First-principles data

Formula, Space group, Functional, Remark, Energy of mixing from Fe8Ga and Fe8In in the I4/mmm structure [meV/atom]
monoclinic ordered Fe8In0.5Ga0.5, "C2/m, monoclinic", DFT-r2SCAN, doubtful, 6.543